{"compound": "YNi3ZnAl", "space_group": "P2/m", "method": "r2SCAN", "λ": 0.279, "electron mean free path (EMFP) at 300 K [nm]": 8.744}
{"compound": "HfZrSnS6", "space_group": "No. 146", "method": "rVV10", "atomic volume [Å³ per atom]": 23.4}
{"compound": "LiYCu4", "space_group": "No. 216", "method": "PBEsol", "lowest zone-center optical phonon frequency (negative if imaginary) [cm^-1]": 129.3}
{"compound": "Cd3ZnS3Te", "space_group": "P3m1", "method": "PBE0", "calculated E_gap [eV]": 1.29}
{"compound": "YCuSSe", "space_group": "Cmm2", "method": "HSE06", "formation energy per atom [eV/atom]": -1.50}
{"compound": "Ba4ZnAu", "space_group": "No. 123", "method": "AM05", "remark": "doubtful: it includes the strain energy of another functional's geometry", "formation energy per atom [eV/atom]": -0.17}
{"compound": "HfTiN2O", "space_group": "No. 107", "method": "PET-OMAD-S (machine-learned potential)", "second-order elastic constant C44 [GPa]": 19.62, "VRH Poisson's ratio": 0.388, "polycrystalline longitudinal sound velocity [km s⁻¹]": 6.109, "transverse elastic wave velocity in the polycrystal [km s⁻¹]": 2.612, "Θ_D (elastic) [K]": 353.0}
{"compound": "MoBr6", "space_group": "No. 148", "system": "pressure: 2 GPa", "method": "r²SCAN+rVV10", "length of lattice vector a [Å]": 6.148, "cell parameter along the c axis [Å]": 16.87, "density ρ [g/cm³]": 5.191, "mean nearest-neighbour distance [Å]": 2.453, "minimum first-shell coordination distance d_min of Mo [Å]": 2.453, "distance from Mo to its farthest first-shell neighbor [Å]": 2.453}
{"compound": "NbIrCuAl", "space_group": "No. 216", "system": "at the lattice parameters of NbCoCuAl", "method": "LDA", "density of states N(E) averaged over approximately E_F ± 0.2 eV [states/eV per atom]": 0.299, "average Fermi velocity [10⁵ m/s]": 2.086}
{"compound": "In3AlSb4", "space_group": "P3m1", "method": "HISS+SOC", "calculated E_gap [eV]": 0.86}
{"compound": "InGa2B2P5", "space_group": "No. 160", "method": "PET-OMAD-S (machine-learned potential)", "K_0 [GPa]": 94}
{"compound": "zinc orthotitanate", "space_group": "No. 227", "method": "RS-DDH", "calculated E_gap [eV]": 5.58, "measured": "optical gap = 3.56 eV (cubic inverse spinel, direct Tauc plot, phase assigned within multiphase powder, diffuse reflectance Tauc plot)"}
{"compound": "IrRhCuGa", "space_group": "No. 216", "method": "r2SCAN", "lowest zone-center optical phonon frequency (negative if imaginary) [cm^-1]": 150.2}
{"compound": "Zr2AuCu", "space_group": "Cmmm", "method": "r²SCAN+rVV10", "formation energy per atom [eV/atom]": -0.28}
{"compound": "B2NP", "space_group": "No. 26", "system": "(100) in-plane biaxial strain of -2.4%", "method": "DD-r²SCANH", "calculated E_gap [eV]": 1.53}
{"compound": "WIr2Ni", "space_group": "No. 139", "method": "r2SCAN", "density ρ [g/cm³]": 18.99, "mean nearest-neighbour distance [Å]": 2.668, "length of lattice vector a [Å]": 3.854, "cell parameter along the c axis [Å]": 7.382, "Ir-site bond length averaged over the 12 nearest neighbours [Å]": 2.687}